Computed values

reaction HI* → H* + I* on Ir(111) precovered with 1.9 hfac per nm², 1.61 nm² cell, hfac: hexafluoroacetylacetonate
functional: harmonic transition-state theory on RPBE//rev-vdW-DF2
remark: any barrier to entering the layer is left out; the saddle is mainly another motion than the bond's breaking
common logarithm of the reaction probability per surface collision from the gas phase at 300 °C, layer blocking not included: -3.7

the reaction HCOOH* → COOH* + H* on Rh(111) precovered with 1.9 (MeCp) per nm², 1.57 nm² cell
functional: harmonic transition-state theory on optB88-vdW//rev-vdW-DF2
remark: the same calculation in rev-vdW-DF2 missed its lab check on clean surfaces' barriers; any barrier to entering the layer is left out
common logarithm of the reaction probability per surface collision from the gas phase at 300 °C, layer blocking not included: -1.2

HCOOH* → HCOO* + H* on Mo(321) precovered with 3.0 (CH3)3CN/nm², surface cell area 1.67 nm²
functional: harmonic transition-state theory on optB88-vdW//rev-vdW-DF2
remark: the same calculation in rev-vdW-DF2 missed its lab check on clean surfaces' barriers; the layer has a lower arrangement that the search missed; counts from the reactant's rearranged layer; the search may have missed a lower arrangement of the layer; any barrier to entering the layer is left out
common logarithm of the reaction probability per surface collision from the gas phase at 300 °C, layer blocking not included: 0.0

elementary step RuF5* → RuF4* + F* on Al-covered Ru(0001) with 13.8 preadsorbed Al atoms per nm², surface cell area 1.02 nm²
functional: harmonic transition-state theory on r2SCAN+rVV10//rev-vdW-DF2
remark: the same calculation in rev-vdW-DF2 missed its lab check on clean surfaces' barriers; may be too fast, as any rise to the separated fragments isn't counted; further bonds break past the saddle
log10 of the fraction of gas-phase collisions with the surface that lead to reaction at 300 °C: 0.0

reaction Ni(iPr-dad)2* → Ni(iPr-dad)* + iPr-dad* on Al/Ni-terminated NiAl(110) precovered with 4.9 C2H5 per nm², 1.64 nm² cell, iPr-dad: 1,4-diisopropyl-1,4-diazabutadiene
functional: harmonic transition-state theory on RPBE//rev-vdW-DF2
remark: a lower path may have been missed; may be too fast, as any rise to the separated fragments isn't counted
common logarithm of the reaction probability per surface collision from the gas phase at 300 °C, layer blocking not included: -33.7

SiH2I2* dissociation to SiH2I* + I* on the (111) face of Si-terminated NiSi2 carrying 1.7 PF3 per nm², surface cell area 1.15 nm²
functional: harmonic transition-state theory on r2SCAN+rVV10//rev-vdW-DF2
remark: the same calculation in rev-vdW-DF2 missed its lab check on clean surfaces' barriers; any barrier to entering the layer is left out; only an estimate, as no saddle converged
common logarithm of the reaction probability per surface collision from the gas phase at 300 °C, layer blocking not included: -1.2